Simulation summary

## CH3Br surface species on an Al3Ti(110) slab with aluminum termination
rev-vdW-DF2 results
shortest bond from adsorbate Br to surface Al: 2.88 Å
longest C-H bond length within the adsorbate: 1.10 Å
C-Br bond length within the adsorbate: 1.97 Å

## Al(C2H5)3Br surface species on an Al3Ta(110) slab with aluminum termination
rev-vdW-DF2 results
shortest bond from adsorbate Br to surface Al: 2.54 Å
shortest bond from adsorbate C to surface Al: 2.55 Å
Al-Br bond length within the adsorbate: 2.57 Å
longest Al-C bond length within the adsorbate: 2.03 Å
longest C-C bond length within the adsorbate: 1.54 Å